Computed values

1. monoclinic ordered Ge0.75Si0.25 (space group C2), As-for-Si substitution (next to 3 Ge and 1 Si), 1 in 6: HSE06 ΔE_sub 0.43 eV